First-principles data

- rhombohedral boron nitride, Va_{N}⁰ center, 50-atom simulation cell, N-rich chemical potentials: r2SCAN+rVV10 E_form 8.2 eV
- Al1 Ga3 In4 S3 Se5 (Pm, #6): PBE+D3(BJ) mass density 4.765 g/cc, nearest-neighbor distance averaged over all atoms 2.475 Å, cell parameter a 6.636 Å, b 3.826 Å, unit-cell parameter c 16.28 Å, β angle of the conventional unit cell 90.22 °
- indium aluminum antimonide (In2AlSb3) (I-4m2, #119), (100) slab, 6.9 Å thin film: DFT (PBE) ionization energy 4.7 eV
- disilicon dinitride oxide (Si2N2O), film, in (010) orientation,, roughly 8 angstroms thick: DFT (PBEsol) E_vac − E_CBM 3.6 eV